First-principles data

## WSe2, nanosheet
r2SCAN+rVV10 results
ionization energy: 5.4 eV

## (100)-oriented ordered KCl0.6Br0.4 surface (Immm, #71), slab thickness = 6.7 Å
GGA-PBE results
ionization energy: 5.3 eV

## (10-10)-oriented PbCdTe2 surface (R-3m, #166), slab thickness = 5.2 Å
r²SCAN results
ionization energy: 4.8 eV

## MoSTe (P-3m1), sheet, 5 layers
optB88-vdW results
remark: doubtful
ionization energy: 3.8 eV

## (010)-oriented m-HfO2 surface, slab thickness = 10.4 Å
r²SCAN results
ionization energy: 3.8 eV

## As (Cmce), sheet, 2 layers
rSCAN results
ionization energy: 4.4 eV

## (11-20)-oriented ordered Cd0.5Hg0.5Se0.25Te0.75 surface (R3m, #160), slab thickness = 6.9 Å
r²SCAN results
ionization energy: 5.4 eV

## GaAl4Sb5 (Imm2), (100) surface, 6.5 Å film
GGA-PBEsol results
ionization energy: 4.9 eV

## (010)-oriented ordered Hf0.5Zr0.5O2 surface (Pc, #7), slab thickness = 10.1 Å
SCAN results
ionization energy: 7.4 eV

## Ta2AsP (Imm2), (010) surface, 3.4 Å film
LDA results
ionization energy: 5.1 eV

## (110)-oriented Si surface, slab thickness 9.6 Å, H-passivated
LDA results
ionization energy: 4.8 eV

## (110)-oriented ordered HgSe0.5Te0.5 surface (Pmc2_1, #26), slab thickness = 7.7 Å
r2SCAN+D3(BJ) results
ionization energy: 5.2 eV

## (10-10)-oriented wurtzite BN surface, slab thickness = 8.8 Å
PBE0@PBE results
ionization energy: 7.6 eV

## SnGe3Te4 (Cm), (010) surface, 8.4 Å film
GGA-PBEsol results
ionization energy: 4.5 eV

## ordered Sn0.5Ge0.5Te0.75Se0.25, nanosheet
RPBE results
remark: doubtful
ionization energy: 4.0 eV

## (11-20)-oriented ordered Mg0.25Zn0.75O surface (R3m, #160), slab thickness = 6.4 Å
GGA-PBE results
ionization energy: 5.7 eV